1. ordered GaTe0.5Se0.5 (P63mc): PBEsol+D3(BJ) (remark: doubtful: the gap is so narrow that the bands may be inverted) electron effective mass m* 0.07 m_e
2. ScGaAl2N4 (Pm): PBE electron effective mass m* 0.31 m_e